crystal & symmetry & system & theory & calculated band gap [eV] \\
\hline
monoclinic Y6CuSe3S2(010) surface & C2/m & d_slab = 5.9 Å & HSE06 hybrid DFT & 0.00 \\